First-principles data

With vdW-DF-cx, we obtain for GeO3Ti in R-3 a calculated band gap E_g of 1.38 eV.
With LDA, we obtain for magnesium zinc sulfide (Mg2ZnS3) in P-3m1 a calculated band gap E_g of 1.40 eV.
Calculations on intermetallic Au3In4 in R-3m with OFR2 yield a calculated band gap E_g of 0.00 eV.
Calculations on pyrite-type GeN2 with HSE12s yield a calculated band gap E_g of 4.08 eV.
Calculations on titanium nitride (Ti4N) in Pm-3m with HSE06 yield a calculated band gap E_g of 0.00 eV.
With HSE06, we obtain for intermetallic ScNbRuFe in F-43m a calculated band gap E_g of 0.00 eV.
Calculations on tantalum ruthenium germanide (TaRuGe) in P-6m2 with HSE06 yield a calculated band gap E_g of 0.00 eV.
Calculations on C2Lu4SbSn in P-6m2 with AM05 yield a calculated band gap E_g of 0.00 eV.
Calculations on intermetallic W2CuAl in Pmmm (lattice fixed to that of Ti2CuAl) with PBEsol yield a calculated band gap E_g of 0.00 eV.
Calculations on intermetallic NbRuIrCu in Pmmm with HSEsol yield a calculated band gap E_g of 0.00 eV.
Calculations on SiS2 in Fdd2 with DD-RSH-CAM yield a calculated band gap E_g of 5.17 eV.
With revTPSS, we obtain for Ag2AuSn2 in P3m1 (at 3 GPa) a calculated band gap E_g of 0.00 eV.
With r2SCANh, we obtain for calcium iron oxide (CaFeO4) in I-4 (lattice fixed to that of CaRuO4) a calculated band gap E_g of 2.50 eV.
Calculations on magnesium calcium selenide (MgCaSe2) in R3m with mBJ yield a calculated band gap E_g of 3.92 eV.
With HSEsol, we obtain for scandium tantalum titanium phosphide (ScTaTi2P2) in I4mm a calculated band gap E_g of 0.00 eV.
With r2SCAN0, we obtain for Ag2Li2SeTe in P-6m2 a calculated band gap E_g of 1.41 eV.
With HSE06, we obtain for NaAlS2 in P-4m2 a calculated band gap E_g of 3.55 eV.
Calculations on Li2AlInSe4 in I-4 with HSE06 yield a calculated band gap E_g of 3.20 eV.
Calculations on AsPRh3 in I2_12_12_1 ((100) biaxial strain, ε = +1.6%) with HISS yield a calculated band gap E_g of 0.00 eV.
With r2SCAN50, we obtain for zinc titanium fluoride (ZnTiF6) in Fm-3m ((001) biaxial strain, ε = -3%) a calculated band gap E_g of 10.82 eV.
Calculations on lanthanum platinum copper silicide (LaPt2CuSi2) in P-3m1 with HISS yield a calculated band gap E_g of 0.00 eV.
Calculations on rubidium copper telluride (RbCuTe) in P-6m2 (lattice fixed to that of KCuTe) with TASK yield a calculated band gap E_g of 1.69 eV.
Calculations on AlB2N3 in Cm (+2% biaxial strain in the (001) plane) with AK13 yield a calculated band gap E_g of 3.74 eV.
With PBEsol, we obtain for cobalt carbide (Co2C) in Pnnm ((001) plane strained biaxially by -2.25%, remaining dimensions unchanged) a calculated band gap E_g of 0.00 eV.